Calculated properties

Calculations on a substitutional nickel atom (Ni_Si) in c-Si (charge +1, spin 1/2, about C3v symmetry, nucleus: Si with 4 Si at 2.35 to 2.37 Å, 5.99 Å from the atom with the most spin, mean of 3 alike) with PBEsol on HSE06 geometries (remark: sensitive to the k-mesh; the isotropic part lacks core polarization) yield a ²⁹Si Fermi contact term of -5.93 MHz and an A_dip(²⁹Si) (A∥ = A_iso + 2A_dip) of -1.62 MHz.

With HSE06, we obtain for the tantalum interstitial (Ta_i) in 4H-SiC [#186] (4H polytype, charge 0, spin 1/2, about C3v symmetry, nucleus: Si with 4 C at 1.78 to 2.01 Å and 1 Ta at 2.25 Å, 2.25 Å from the atom with the most spin, mean of 3 alike) (remark: the isotropic part lacks core polarization) a ²⁹Si Fermi contact term of 10.6 MHz and an A_dip(²⁹Si) (A∥ = A_iso + 2A_dip) of -1.78 MHz.